First-principles data

SevenNet-l3i5 (machine-learned potential) predicts that MnCoGe [I4mm] (remark: doubtful: it relaxed to a cell whose proportions differ from the given one's by over 8%) has a shear modulus (Hill average) of 45.68 GPa, a Young's modulus (Hill average) of 121.9 GPa, an elastic constant C11 of 179.3 GPa, an elastic constant C12 of 129.9 GPa, an elastic constant C13 of 109.8 GPa and an elastic constant C33 of 115.9 GPa. MACE-MPA-0 (machine-learned potential) gives Mn6AlGe [P-6m2] (remark: not the ground state) a shear modulus (Hill average) of 51.07 GPa, a Young's modulus (Hill average) of 130.8 GPa, an elastic constant C11 of 186.5 GPa, an elastic constant C12 of 105.0 GPa, an elastic constant C13 of 23.47 GPa and an elastic constant C33 of 220.7 GPa.